[hybrid DFT (HSE06)] InK3H2F4 in C2/m: calculated band gap = 6.54 eV
[hybrid DFT (HSE06)] Co8MoNb2Ta in P3m1, under 2.5 GPa: calculated band gap = 0.00 eV
[HSE06+D3] carbon disulphide (CS2) in Cmce, under 1 GPa: calculated band gap = 3.86 eV
[rev-vdW-DF2] LaF2I in R-3m, +3% biaxial (0001) strain at constant perpendicular cell length (remark: doubtful: two programs disagree under rev-vdW-DF2): calculated band gap = 3.22 eV
[DFT (r2SCAN)] AlCo4Mn3 in Cmmm: calculated band gap = 0.00 eV
[HSEsol] Nb3ZrSi2Sn2 in P-6m2: calculated band gap = 0.00 eV
[hybrid DFT (HSE06)] In12C2P3N in P1, biaxial ε∥ = +1.2%, (001) plane: calculated band gap = 0.00 eV
[hybrid DFT (HSE06)] silver orthotellurate (Ag6TeO6) in R-3: calculated band gap = 1.21 eV